crystal, case, theory, remark, result
amorphous In-Ga-Zn-O (In:Ga:Zn = 2:2:1), "O atom (neighbours Ga at 1.94 Å (which has 5 O), In at 2.05 Å (4 O), In at 2.17 Å (6 O), In at 2.34 Å (6 O)), no defects, quench #7, broadening = 1 eV, energy calibrated to expt. ZnO peak", r2SCAN with half a core hole, not checked against measurements; a learned potential made the glass, O K-edge absorption cross section at the 1st of 2 peaks 0.80 Mb; O K-edge absorption cross section at the 2nd of 2 peaks 1.15 Mb
amorphous InGaZnO4 of low density (4.75 g/cm³), "O atom (neighbours Ga at 1.81 Å (which has 4 O), Zn at 1.84 Å (3 O), Zn at 1.91 Å (4 O)), defect-free, quenched sample 7, 1 eV broadening, energy scale calibrated to ZnO's measured peak", r2SCAN with half a core hole, not checked against measurements; a learned potential made the glass, O K-edge absorption cross section at the 1st of 2 peaks 1.31 Mb; O K-edge absorption cross section at the 2nd of 2 peaks 0.54 Mb
In-Zn-O in the amorphous phase (In:Zn at. ratio 2:1), "O atom (neighbours Zn at 1.89 Å (which has 4 O), In at 2.16 Å (6 O), In at 2.21 Å (6 O)), no defects, quench #6, broadening = 1 eV, energy calibrated to expt. ZnO peak", LAK with a full core hole on r2SCAN geometries, not checked against measurements; a learned potential made the glass, O K-edge absorption cross section at the 1st of 3 peaks 1.01 Mb; O K-edge absorption cross section at the 2nd of 3 peaks 0.53 Mb; O K-edge XANES peak cross-section (peak 3 of 3) 0.57 Mb
Ga-Zn-O in the amorphous phase (Ga:Zn at. ratio 2:1), "O atom (neighbours Ga at 1.83 Å (which has 4 O), Ga at 1.87 Å (5 O), Zn at 1.98 Å (4 O)), no defects, quench #3, broadening = 1 eV, energy calibrated to expt. ZnO peak", LAK with a full core hole on r2SCAN geometries, not checked against measurements; a learned potential made the glass, O K-edge absorption cross section at the 1st of 3 peaks 1.12 Mb; O K-edge absorption cross section at the 2nd of 3 peaks 0.89 Mb; O K-edge XANES peak cross-section (peak 3 of 3) 0.36 Mb
amorphous In-Zn oxide (In:Zn = 1:2), "O atom (neighbours Zn at 1.97 Å (which has 4 O), Zn at 1.98 Å (4 O), Zn at 2.02 Å (4 O), In at 2.16 Å (6 O)), defect-free, quenched sample 3, 1 eV broadening, energy scale calibrated to ZnO's measured peak", LAK with a full core hole on r2SCAN geometries, not checked against measurements; a learned potential made the glass, O K-edge absorption cross section at the 1st of 3 peaks 1.05 Mb; O K-edge absorption cross section at the 2nd of 3 peaks 0.88 Mb; O K-edge XANES peak cross-section (peak 3 of 3) 0.36 Mb
In-Ga-O in the amorphous phase (In:Ga at. ratio 3:1), "O atom (neighbours In at 2.19 Å (which has 6 O), In at 2.23 Å (6 O), In at 2.29 Å (6 O), In at 2.36 Å (6 O)), no defects, quench #6, broadening = 1 eV, energy calibrated to expt. ZnO peak", r2SCAN with half a core hole, not checked against measurements; a learned potential made the glass, O K-edge absorption cross section at the 1st of 5 peaks 0.99 Mb; O K-edge absorption cross section at the 2nd of 5 peaks 0.81 Mb; O K-edge XANES peak cross-section (peak 3 of 5) 1.21 Mb; O K-edge absorption cross section at the 4th of 5 peaks 0.50 Mb; O K-edge absorption cross section at the 5th of 5 peaks 0.40 Mb
In-Zn-O in the amorphous phase (In:Zn at. ratio 5:1), "mean spectrum of 56 random O atoms, pristine, broadened by 1 eV, energies aligned to the experimental peak of ZnO", r2SCAN with half a core hole, not checked against measurements; a learned potential made the glass, O K-edge absorption cross section at the 1st of 2 peaks 1.03 Mb; O K-edge absorption cross section at the 2nd of 2 peaks 0.83 Mb
amorphous In-Ga-Zn-O (In:Ga:Zn = 3:1:1), "O atom (neighbours In at 2.09 Å (which has 6 O), In at 2.12 Å (6 O), In at 2.15 Å (6 O)), no defects, quench #5, broadening = 1 eV, energy calibrated to expt. ZnO peak", r2SCAN with a full core hole, not checked against measurements; a learned potential made the glass, O K-edge absorption cross section at the 1st of 2 peaks 1.08 Mb; O K-edge absorption cross section at the 2nd of 2 peaks 0.94 Mb
In-Ga-O in the amorphous phase (In:Ga at. ratio 1:5), "O atom (neighbours Ga at 1.82 Å (which has 4 O), Ga at 1.88 Å (4 O), Ga at 2.04 Å (4 O); 2.3 Å from the defect) at an O vacancy (charge 0; the missing O was bonded to 3 Ga; nearest metals Ga at 1.5 Å, Ga at 1.6 Å, Ga at 2.2 Å, Ga at 3.5 Å and Ga at 3.9 Å), 1 eV broadening, energies calibrated against the measured ZnO peak", r2SCAN with a full core hole, not checked against measurements; a learned potential made the glass, O K-edge absorption cross section at the 1st of 4 peaks 1.04 Mb; O K-edge absorption cross section at the 2nd of 4 peaks 1.01 Mb; O K-edge XANES peak cross-section (peak 3 of 4) 0.78 Mb; O K-edge absorption cross section at the 4th of 4 peaks 0.36 Mb
amorphous Ga-Zn oxide (Ga:Zn = 1:2), "O atom (neighbours Zn at 1.86 Å (which has 3 O), Ga at 1.87 Å (4 O), Ga at 1.97 Å (4 O); 2.21 Å from the defect) at an O vacancy (charge +2; the missing O was bonded to 1 Ga and 3 Zn; nearest metals Ga at 2.1 Å, Zn at 2.2 Å, Zn at 2.4 Å, Zn at 3.1 Å and Zn at 3.1 Å), 1 eV broadening, energy scale calibrated to ZnO's measured peak", LAK with a full core hole on r2SCAN geometries, not checked against measurements; a learned potential made the glass, O K-edge absorption cross section at the 1st of 3 peaks 1.14 Mb; O K-edge absorption cross section at the 2nd of 3 peaks 1.01 Mb; O K-edge XANES peak cross-section (peak 3 of 3) 0.46 Mb
amorphous In-Ga-Zn-O (In:Ga:Zn = 1:2:1), "O atom (neighbours Ga at 1.82 Å (which has 4 O), Ga at 1.88 Å (4 O), Zn at 2.03 Å (5 O); 3.13 Å from the defect) at an O vacancy (charge 0; the missing O was bonded to 2 Ga and 1 Zn; nearest metals Ga at 1.6 Å, Ga at 1.9 Å, Zn at 2.6 Å, Ga at 3.0 Å and Ga at 3.1 Å), 1 eV broadening, energies calibrated against the measured ZnO peak", LAK with a full core hole on r2SCAN geometries, not checked against measurements; a learned potential made the glass, O K-edge absorption cross section at the 1st of 2 peaks 0.85 Mb; O K-edge absorption cross section at the 2nd of 2 peaks 0.90 Mb
amorphous In-Ga oxide (In:Ga = 1:2), "O atom (neighbours Ga at 2.02 Å (which has 4 O), In at 2.10 Å (5 O), Ga at 2.20 Å (5 O), In at 2.23 Å (5 O); 2.4 Å from the defect) at an O vacancy (charge 0; the missing O was bonded to 3 In and 1 Ga; nearest metals Ga at 1.8 Å, In at 2.0 Å, In at 2.0 Å, In at 2.8 Å and In at 3.6 Å), 1 eV broadening, energy scale calibrated to ZnO's measured peak", r2SCAN with a full core hole, not checked against measurements; a learned potential made the glass, O K-edge absorption cross section at the 1st of 3 peaks 1.23 Mb; O K-edge absorption cross section at the 2nd of 3 peaks 0.65 Mb; O K-edge XANES peak cross-section (peak 3 of 3) 0.38 Mb
amorphous In-Ga-Zn-O (In:Ga:Zn = 1:3:6), "O atom (neighbours Zn at 1.89 Å (which has 4 O), Zn at 1.90 Å (4 O), Zn at 2.05 Å (4 O), Zn at 2.05 Å (4 O)), no defects, quench #7, broadening = 1 eV, energy calibrated to expt. ZnO peak", LAK with a full core hole on r2SCAN geometries, not checked against measurements; a learned potential made the glass, O K-edge absorption cross section at the 1st of 3 peaks 1.03 Mb; O K-edge absorption cross section at the 2nd of 3 peaks 0.84 Mb; O K-edge XANES peak cross-section (peak 3 of 3) 0.57 Mb
amorphous In-Ga-Zn oxide (In:Ga:Zn = 2:1:2), "O atom (neighbours Ga at 1.82 Å (which has 4 O), Zn at 2.00 Å (4 O), In at 2.16 Å (5 O), In at 2.40 Å (6 O)), defect-free, quenched sample 7, 1 eV broadening, energy scale calibrated to ZnO's measured peak", r2SCAN with a full core hole, not checked against measurements; a learned potential made the glass, O K-edge absorption cross section at the 1st of 3 peaks 0.89 Mb; O K-edge absorption cross section at the 2nd of 3 peaks 0.83 Mb; O K-edge XANES peak cross-section (peak 3 of 3) 0.84 Mb
amorphous In-Ga-Zn-O (In:Ga:Zn = 1:3:2), "O atom (neighbours Ga at 1.84 Å (which has 4 O), Ga at 1.90 Å (5 O), In at 2.11 Å (5 O); 2.9 Å from the defect) at an O vacancy (charge +2; the missing O was bonded to 2 Ga and 1 Zn; nearest metals Ga at 1.9 Å, Zn at 2.6 Å, Ga at 2.6 Å, Ga at 3.3 Å and Zn at 3.4 Å), 1 eV broadening, energies calibrated against the measured ZnO peak", LAK with a full core hole on r2SCAN geometries, not checked against measurements; a learned potential made the glass, O K-edge absorption cross section at the 1st of 5 peaks 0.88 Mb; O K-edge absorption cross section at the 2nd of 5 peaks 1.09 Mb; O K-edge XANES peak cross-section (peak 3 of 5) 0.56 Mb; O K-edge absorption cross section at the 4th of 5 peaks 0.43 Mb; O K-edge absorption cross section at the 5th of 5 peaks 0.41 Mb
In-Zn-O in the amorphous phase (In:Zn at. ratio 1:5), "mean spectrum of 8 random O atoms, no defects, quench #1, broadening = 1 eV, energy calibrated to expt. ZnO peak", r2SCAN with a full core hole, not checked against measurements; a learned potential made the glass, cross-section at the top of the only O K-edge NEXAFS peak 0.96 Mb